Simulation summary

With r2SCAN+rVV10, we obtain for Ni6Zn2B in Fm-3m a crystallographic density D_x of 8.64 g/cm3, an energy above the lowest-energy combination of other phases of 39 meV per atom, a cohesive energy of the solid of 4.54 eV atom⁻¹ and a density of states at the Fermi level of 0.84 per eV per atom.
Calculations on the (112) surface plane of Nb-Os-Pd compound Nb₆OsPd in I4/mmm with r2SCAN meta-GGA yield a surface formation energy of 2.56 J m⁻².
With r2SCAN meta-GGA, we obtain for LaGaAl in I41md a net spin moment of 0.00 Bohr magnetons per atom.
Calculations on an interstitial nitrogen atom (Nᵢ) in Co-Al compound CoAl₃ in C2/m with r2SCAN meta-GGA yield a binding energy for single-N insertion of 0.21 eV, an excess volume of the cell with one added N atom over the pristine cell of 6.9 Å³ and a change in the cell's net magnetic moment due to a single nitrogen interstitial of 0.00 Bohr magnetons.
With HSE06 hybrid DFT, we obtain for MnSc₈Al₇F₄₈ (manganese scandium aluminum fluoride) in P1̄ a theoretical bandgap energy of 3.70 eV.
With r2SCANh, we obtain for Bi₃InTe₆ (bismuth indium telluride) in R3m a theoretical E_g (direct) of 1.30 eV, a crystallographic density D_x of 7.11 g/cm3 and an energy above the lowest-energy combination of other phases of 24 meV per atom.
With r2SCAN+rVV10, we obtain for β-magnesium pyrophosphate a B_0 of 134 GPa.
Calculations on Ta5Sb4 in I4/m with r2SCAN meta-GGA yield an elongation of the equilibrium crystal habit of 1.89, a flatness of the Wulff construction of 1, a percentage of total facet area from the dominant form in the equilibrium morphology of 68 %, a weighted surface energy of the Wulff shape of 0.967 J m⁻², an E_f of a 5 nm nanoparticle of -0.026 eV atom⁻¹ and a Wulff crystal sphericity of 0.84.
Calculations on the Sc-Pd-Sn compound ScPd₆Sn in P4/mmm with r2SCAN meta-GGA yield a crystallographic density D_x of 10.51 g/cm3, an energy above the lowest-energy combination of other phases of 1 meV per atom, a cohesive energy of the solid of 4.67 eV atom⁻¹ and a density of states at the Fermi level of 0.30 per eV per atom.
Calculations on the (011̄8) surface plane of Ti₄C₃N in R3̄m with the study of adsorption in HSE06 (starting from r2SCAN's structures) yield a HSE06 adsorption energy of H of -0.329 eV.
With r2SCAN+rVV10, we obtain for delta-Ni₃Nb a modulus of rigidity (G) of 87 GPa and an E of 233 GPa.
With r2SCAN meta-GGA, we obtain for 6H-Ru₂NiBa₃O₉ a largest site-resolved magnetic moment of 1.72 Bohr magnetons, a spontaneous magnetization of 0.00 T and an energy of the lowest non-ferromagnetic order relative to the ferromagnetic state of -27 meV per magnetic atom.